Q: What does r²SCAN give for Ge_N in wurtzite GaN (charge -1) (remark: such values missed their lab check, which had only other elements)?
A: The initial-state Ga 2p core-level shift (CLS) in binding energy vs. pristine bulk, mean over 4 atoms 2.2 Å from the defect centre is -0.64 eV and the Ga 2p XPS binding energy shift from the pristine host (initial-state approximation, one atom 3.2 Å away from the defect center) is -0.24 eV.

Q: What does r²SCAN give for Zr_Ga in zinc-blende AsGa in F-43m (charge +1) (remark: such values missed their lab check, which had only other elements; one k-point can split like atoms by about 0.3 eV)?
A: The initial-state Ga 2p core-level shift (CLS) in binding energy vs. pristine bulk, mean over 12 atoms 4.1 Å from the defect centre is 0.28 eV.

Q: What does r²SCAN give for Cd on Ga's site in β-Ga2O3 in C2/m (charge -1, on the Ga site with 6 O at 1.94 to 2.07 Å) (remark: such values missed their lab check, which had only other elements)?
A: The initial-state Ga 2p core-level shift (CLS) in binding energy vs. pristine bulk, mean over 2 atoms 3.1 Å from the defect centre is -0.51 eV, the initial-state Ga 2p core-level shift (CLS) in binding energy vs. pristine bulk, mean over 3 atoms 3.2 Å from the defect centre is -0.42 eV, the initial-state Ga 2p core-level shift (CLS) in binding energy vs. pristine bulk, mean over 2 atoms 3.3 Å from the defect centre is -0.37 eV and the Ga 2p XPS binding energy shift from the pristine host (initial-state approximation, one atom 3.4 Å away from the defect center) is -0.46 eV.

Q: What does r²SCAN give for a vacancy of Ga next to a vacancy of O in InGaZnO4 in P2/m (Ga and Zn ordered in rows, charge -1, on the O site with 2 Ga at 1.88 to 2.15 Å and 2 Zn at 1.97 Å) (remark: such values missed their lab check, which had only other elements)?
A: The Ga 2p XPS binding energy shift from the pristine host (initial-state approximation, one atom 2.7 Å away from the defect center) is -0.15 eV, the initial-state Zn 2p core-level shift (CLS) in binding energy vs. pristine bulk, mean over 2 atoms 2.7 Å from the defect centre is 0.81 eV, the initial-state Zn 2p core-level shift (CLS) in binding energy vs. pristine bulk, mean over 2 atoms 3.3 Å from the defect centre is -0.92 eV, the Ga 2p XPS binding energy shift from the pristine host (initial-state approximation, one atom 3.5 Å away from the defect center) is -0.69 eV and the initial-state Zn 2p core-level shift (CLS) in binding energy vs. pristine bulk, mean over 2 atoms 4.1 Å from the defect centre is -0.69 eV.